| compound | symmetry | case | theory | remark | surface energy γ [J/m2] |
|---|---|---|---|---|---|
| Fe2Zn (0 0 1) | Immm | - | r²SCAN | - | 1.8 |
| ScHf2N3 (1 3 0) | Immm | - | GGA-PBEsol | - | 1.7 |
| MgSi10C10 | R3m | (10-14) surface | r²SCAN | may be polar | 3.5 |
| RuN3Cl2 (0 0 1) | P-1 | - | r²SCAN+rVV10 | - | 0.1 |